DFT results

IrCeSi [I4$_{1}$md, #109] | r²SCAN | theoretical bandgap energy: 0.00 eV
ZnMgC$_{2}$N$_{4}$ [R-3m, #166], SL with (m, n) = (1, 1) | HSE | theoretical bandgap energy: 4.23 eV
CoMn$_{3}$ [P-6m2, #187] | GGA-PBEsol | theoretical bandgap energy: 0.00 eV
CoVS3 [P21/m] | optPBE-vdW | theoretical bandgap energy: 0.00 eV
D0a Ni$_{3}$Ta | GGA-PBEsol | theoretical bandgap energy: 0.00 eV
Li$_{2}$Se$_{2}$AsPS$_{2}$ [Pm, #6], SL with (m, n) = (3, 3) | HSE | theoretical bandgap energy: 0.00 eV
CoRhMo$_{2}$ [Pmmn, #59] | GGA-PBEsol | theoretical bandgap energy: 0.00 eV
LuCa$_{2}$GeN [P4/mmm, #123] | LAK | theoretical bandgap energy: 0.00 eV
NiIr$_{3}$La$_{2}$As$_{4}$ [P-4m2, #115] | GGA-PBEsol | theoretical bandgap energy: 0.00 eV
Co2PdNi3 [P3m1] | OFR2 | theoretical bandgap energy: 0.00 eV
SnTi$_{4}$Sb [P-6m2, #187], SL with (m, n) = (1, 1) | GGA-PBEsol | theoretical bandgap energy: 0.00 eV
GaNi$_{3}$Te$_{2}$, sheet, bilayer, parallel stacking, Te over Te | HSE06+D3(BJ) | theoretical bandgap energy: 0.00 eV